Simulation summary

Formula	Space group	System	Method	Carbon-13 contact hyperfine coupling [MHz]	Dipolar part of the ¹³C hyperfine interaction, (A∥ − A_iso)/2 [MHz]	Voronoi spin population of the atom [electrons]
4H-SiC	P63mc	Be on Si's site next to N on C's site, 4H polytype, charge 0, spin 1/2, on the hexagonal site of C and the hexagonal site of Si, about Cs symmetry, nucleus: C with 1 Be at 1.81 Å and 3 Si at 1.85 to 1.87 Å, 3.17 Å from the atom with the most spin, mean of 2 alike	DD-PBE0 on HSE06 geometries	12.0	6.99	0.064